Simulation summary

Q: What does r2SCAN give for orthorhombic Mg$_{6}$GaBi [Amm2]?
A: The V/N is 22.6 Å3/atom.